Calculated properties

## orthorhombic Ag$_{2}$CdSnS$_{2}$Se$_{2}$ (Fmm2, no. 42)
HSE06 results
formation energy per atom: -0.5 eV/atom

## BaAl2Sn2 (I4/mmm), neutral Al vacancy, 25-atom cell, from the pure elements
LDA results
remark: doubtful: it includes the strain energy of another functional's geometry
formation enthalpy: 0.1 eV